[PET-OMat-S (machine-learned potential)] CHf2N4Ti3 [I4mm]: C44 = 132.3 GPa, Poisson's ratio (Voigt–Reuss–Hill average) = 0.238, aggregate compressional wave velocity VP = 7.167 km/s, polycrystalline transverse sound velocity = 4.202 km/s, Debye temperature from elastic wave velocities = 629.3 K